DFT results

compound, case, method, remark, result
Ti(CH3NCH2) adsorbed on C54-TiSi2(111) with Si termination, -, r2SCAN+rVV10//rev-vdW-DF2, the same calculation in rev-vdW-DF2 missed its lab check, formation energy w.r.t. Ti(s) + CH4(g) + NH3(g) + H2(g) 1.23 eV
SiClN(CH3)2 on the Mo/Si-terminated (110) surface of tetragonal MoSi2, -, optB88-vdW//rev-vdW-DF2, the same calculation in rev-vdW-DF2 missed its lab check, "formation energy relative to CH4(g), NH3(g), SiH4(g), HCl(g) and H2(g) -0.89 eV"
nitrogen incorporated in place of oxygen in an amorphous InGaZnO4 network quenched at 270 kelvin per picosecond, "O site originally coordinated by Ga (1.82 Å) and two In (2.14, 2.32 Å), EF at the CBM, referenced to ½N2 and ½O2", HSE06 hybrid DFT, "a learned potential made the glass; not checked against measurements, and a related check on crystals missed; a single hole may be bound too weakly; one site in one model", E_f (q = 0) 4.56 eV
Al(C2H5)Cp adsorbed on Al-terminated θ-CuAl2(001), -, rev-vdW-DF2, this method missed its lab check; a bond is so stretched that an adsorbate may be little more than its pieces, formation energy E_f with respect to solid aluminum and gaseous CH4 and H2 6.32 eV